Simulation summary

* zinc-blende SiGe (F-43m), B on Ge's site next to a vacancy of Ge, an ordered alloy, net spin 1 μB at charge 0 and 0 μB at charge -1: DD-r2SCAN (remark: the same atoms are lower as another defect; the spin is unsure; a lower electronic state was found; from an extrapolated curve; such values missed their lab check) reorganisation energy λ for q = 0, starting at the q = -1 equilibrium geometry 0.34 eV, electron–phonon coupling strength (Huang–Rhys factor) in charge state 0, from the geometry of charge state -1 22
* low-density amorphous structure of InGaZnO4 at 5.53 grams per cubic centimetre, In atom (neighbours O at 2.07, 2.08, 2.09, 2.11 and 2.20 Å; nearest metal In at 2.98 Å; 2.6 Å from the defect) at interstitial H (charge +1; as a hydroxyl; nearest metals In at 2.5 Å, In at 2.6 Å, Ga at 2.9 Å, In at 3.2 Å and In at 3.5 Å): LAK ΔSCF on r2SCAN geometries (remark: not checked against measurements; a learned potential made the glass; without the cell's charged background, about 0.2 eV higher per unit of positive charge) In 3d XPS binding energy shift vs. the mean over In atoms in the defect-free film 0.48 eV